Cd5Se2Te3 [R3m] by PBE → ΔH_f -0.60 eV per atom
aluminum tantalum oxide (AlTaO4) [I41/a, #88] by PBEsol (remark: doubtful: it includes the strain energy of another functional's geometry) → ΔH_f -2.92 eV per atom
Cu2Nb3S6Te [Amm2] by LDA → ΔH_f -0.99 eV per atom
NSTa2 [Amm2, #38] by PET-OMat-S (machine-learned potential) → ΔH_f -0.62 eV per atom